Zn3GeSb4 [I-42m] | SCAN+rVV10 | DOS within ~0.4 eV of E_F 0.446 states/eV per atom
PtCuAl6 [P4/mmm], neutral Cu-on-Al antisite (site 1 of 3), 32-atom cell | PBEsol | DOS within ~0.4 eV of E_F 0.375 states/eV per atom